{"compound": "FeNbO4", "space_group": "Cmmm", "method": "r²SCAN", "remark": "not the ground state", "lowest Γ-point phonon frequency excluding acoustic modes (imaginary reported as negative) [cm-1]": -37.56}
{"compound": "InGa4P2Sb3", "space_group": "R3m", "system": "at 4 GPa", "method": "PET-MAD-S 1.6 (machine-learned potential)", "remark": "without LO-TO splitting", "highest phonon wavenumber at q = 0 (without LO–TO splitting) [cm-1]": 381}